Simulation summary

With r2SCAN, we obtain for orthorhombic Ba₃ThTe₇ (Imm2, #44) (temperature: 300, carriers: electrons, doping: 19) a mobility of electrons at 300 K by AMSET along the second-best axis of 18 cm²/(V s), a share of polar phonons in the pure crystal's scattering of electrons at 300 K of 84 %, a rate at which polar phonons scatter electrons in the pure crystal at 300 K of 96.6 per ps, a mobility with 10¹⁹ electrons per cm³ at 300 K by AMSET of 49 cm²/(V s), a conductivity with 10¹⁹ electrons per cm³ at 300 K by AMSET of 78 S/cm and a peak power factor with electrons at 300 K by AMSET along the best axis of 23.9 μW/(cm K²).

With r2SCAN, we obtain for ilmenite-type LiAsO3 (R-3) (temperature: 300, carriers: electrons, doping: 19) a mobility of electrons at 300 K by AMSET along the second-best axis of 99 cm²/(V s), a share of polar phonons in the pure crystal's scattering of electrons at 300 K of 82 %, a rate at which polar phonons scatter electrons in the pure crystal at 300 K of 28.4 per ps, a mobility with 10¹⁹ electrons per cm³ at 300 K by AMSET of 57 cm²/(V s), a conductivity with 10¹⁹ electrons per cm³ at 300 K by AMSET of 91 S/cm and a peak power factor with electrons at 300 K by AMSET along the best axis of 4.1 μW/(cm K²).

With r2SCAN, we obtain for cubic Cd₈Se₇S (F4̄3m, #216) (temperature: 300, carriers: electrons, doping: 19) a mobility of electrons at 300 K by AMSET along the second-best axis of 472 cm²/(V s), a share of polar phonons in the pure crystal's scattering of electrons at 300 K of 97 %, a rate at which polar phonons scatter electrons in the pure crystal at 300 K of 32.8 per ps, a mobility with 10¹⁹ electrons per cm³ at 300 K by AMSET of 470 cm²/(V s), a conductivity with 10¹⁹ electrons per cm³ at 300 K by AMSET of 753 S/cm and a peak power factor with electrons at 300 K by AMSET along the best axis of 5.1 μW/(cm K²).

Calculations on 2H delafossite silver aluminate (temperature: 300, carriers: electrons, doping: 19) with r2SCAN yield a mobility of electrons at 300 K by AMSET along the second-best axis of 41 cm²/(V s), a share of polar phonons in the pure crystal's scattering of electrons at 300 K of 77 %, a rate at which polar phonons scatter electrons in the pure crystal at 300 K of 32.5 per ps, a mobility with 10¹⁹ electrons per cm³ at 300 K by AMSET of 50 cm²/(V s), a conductivity with 10¹⁹ electrons per cm³ at 300 K by AMSET of 80 S/cm and a peak power factor with electrons at 300 K by AMSET along the best axis of 9.3 μW/(cm K²).